With DFT (LDA), we obtain for CoAl₇ in Fm3̄m a calculated bandgap energy of 0.0 eV.

Calculations on NbTaCo in Imma (with the lattice vectors of NbTaV) with MACE-MPA-0 (machine-learned potential) yield a minimum optical phonon frequency ω_min at the Γ point (imaginary modes negative) of 46.12 cm^-1.

With DFT-PBEsol, we obtain for ZrZn₆ in Fm3̄m a volume per atom of 18 Å³/atom.

Calculations on Ti₄O₅ in I4/m with MACE-MPA-0 (machine-learned potential) yield a ΔE_f of -2.8 eV per atom.

With DFT-HSE06, we obtain for Rb₂InBiI₆ in R3 (at p = 1 GPa) a calculated bandgap energy of 1.3 eV.

With rVV10, we obtain for TeAsF in P3m1 (remark: doubtful: it relaxed to a cell whose proportions differ from the given one's by over 8%) a m_e* of 0.11 m0.

Calculations on CdGeTeO₆ in P312 with SevenNet-l3i5 (machine-learned potential) yield a ΔE_f of -1.3 eV per atom.

With DFT-PBEsol, we obtain for Hf2RhPt3 in P4mm a volume per atom of 17 Å³/atom.

With optB88-vdW, we obtain for Hf₂Ge in I4/mcm a volume per atom of 20 Å³/atom.

With DFT-PBEsol, we obtain for MgY₂In in Immm an electronic DOS in a window of about ±0.4 eV centered on the Fermi energy of 0.687 states/eV per atom and a maximum zone-centre vibrational frequency of the computational cell of 230.8 cm^-1.

Calculations on platinum digermanide (PtGe₂) in Fm3̄m with TPSS (remark: doubtful) yield an electronic DOS in a window of about ±0.4 eV centered on the Fermi energy of 0.409 states/eV per atom.

With DFT-r2SCAN, we obtain for calcium hexafluoroplumbate (CaPbF₆) in R3̄ (remark: without LO-TO splitting) a highest Γ-point phonon frequency of 550 cm^-1.

Calculations on Fe₈Ga in I4/mmm with mBEEF yield an electronic DOS in a window of about ±0.2 eV centered on the Fermi energy of 0.616 states/eV per atom, a spin polarisation of the electronic states near the Fermi level of -41.72 % and a maximum atom-resolved spin moment of 2.650 Bohr magnetons.

Calculations on FeBe₃ in P4/mmm (+1.6% [110] uniaxial strain, lateral dimensions fixed) with DFT-r2SCAN (remark: not the ground state) yield a total magnetic moment per atom of 0.0 μ_B/atom.

Calculations on ScCuAg₂ in P4mm with r2SCAN+SOC yield a volume per atom of 17 Å³/atom.

Calculations on Sr₂SeBr₂ in C2/m with HSE06+D3 yield a volume per atom of 35 Å³/atom.

Calculations on MgNb₂O₅ in Cmcm (with the lattice vectors of MgTi₂O₅) with optB88-vdW yield an electronic DOS in a window of about ±0.4 eV centered on the Fermi energy of 0.327 states/eV per atom.

Calculations on CsAcF4 in P4/mmm (+2% uniaxial strain along [001]) with rSCAN yield a volume per atom of 21 Å³/atom.

Calculations on BiSbTe₃ in P2/m (at p = 1 GPa) with HISS+SOC (remark: doubtful: the k-points may have missed a band edge, or a crossing of bands) yield a calculated direct gap E_g,dir of 0.447 eV.

Calculations on TiPdCuGa in F-43m with MACE-MPA-0 (machine-learned potential) yield a minimum optical phonon frequency ω_min at the Γ point (imaginary modes negative) of 102.4 cm^-1.

Calculations on Li2ReCl6 in R-3 with DFT-PBEsol yield a total magnetic moment per atom of 0.3 μ_B/atom.

With DFT-PBEsol, we obtain for TaNO in I41md (-1.5% biaxial strain in the (001) plane) a minimum optical phonon frequency ω_min at the Γ point (imaginary modes negative) of 108.7 cm^-1.

Calculations on SnSi₁₁ in P4̄m2 with DFT-r2SCAN (remark: without LO-TO splitting) yield a highest Γ-point phonon frequency of 504 cm^-1.

Calculations on V₂Cr₃ in I4/mmm with HISS yield an electronic DOS in a window of about ±0.4 eV centered on the Fermi energy of 0.537 states/eV per atom.